DFT results

compound	space group	case	method	remark	transition level above valence band (+2/+1) [eV]	transition level below conduction band (+2/+1) [eV]
wurtzite gallium mononitride	P6<sub>3</sub>mc	(Ga<sub>i</sub>–P<sub>N</sub>) defect complex, total spin moment of 1 μB in the +2 charge state and 0 μB in the +1 charge state	HISS	one charge is never the lowest (negative U); this method missed its lab check	2.21	1.85